Computed values

At the HSE06 level, monoclinic SrCO3 (space group #12) shows a mean distance from the Sr site to its first shell of neighbours of 2.781 Å.